Crystal	Space group	System	Method	Near-Fermi-level density of states (DOS, window half-width ≈ 0.4 eV) [states/eV per atom]
LaNi6Si4	P-6m2	neutral Si vacancy (9-fold site), 33-atom cell	optPBE-vdW	0.571